Simulation summary

formula	symmetry	system	theory	result
Ta2CN	P4/mmm	-	r2SCAN	lattice constant a 3.131 Å; c 4.430 Å; D_calc 14.83 g/cm³; average nearest-neighbour interatomic distance 2.214 Å; average distance between Ta and its 6 nearest neighbours 2.214 Å
cubic double perovskite AgBa2O6I	-	-	PBEsol	lattice constant a 8.417 Å
In3GaN4	P3m1	C substituting for N (site 2 of 4), 1 in 16	PBEsol	lattice constant a 3.438 Å; c 11.29 Å; ⟨dNN⟩ (dopant site, 4-fold coordination) 2.145 Å; ΔV_atom/V_atom 0.396 %
RuB2	Pmmn	C substituting for B, 1 in 16	PBEsol	lattice constant a 2.842 Å; cell parameter along the b axis 4.612 Å; c 4.033 Å; ⟨dNN⟩ (dopant site, 3-fold coordination) 1.683 Å; ΔV_atom/V_atom -0.431 %
Ti4MoAl3	Cm	Nb substituting for Ti (next to 6 Al and 8 Ti), under -3% of biaxial strain in the (100) plane (on the ordered crystal's own axes), 6.25% Nb	PBEsol	lattice constant a 10.33 Å; cell parameter along the b axis 8.850 Å; c 2.723 Å; ⟨dNN⟩ (dopant site, 14-fold coordination) 2.921 Å; ΔV_atom/V_atom -0.066 %
PbSi5C6	P31m	-	PBE	lattice constant a 5.527 Å; c 5.243 Å; D_calc 5.024 g/cm³; average nearest-neighbour interatomic distance 1.921 Å; minimum atomic pair distance r_min 1.860 Å
W	-	Mo_W, dopant: Mo, 3.12%	LDA	lattice constant a 3.141 Å; ⟨dNN⟩ (dopant site, 8-fold coordination) 2.718 Å; ΔV_atom/V_atom -0.134 %
ordered TiS0.5SeTe0.5	P3m1	-	rev-vdW-DF2	lattice constant a 3.479 Å; c 12.88 Å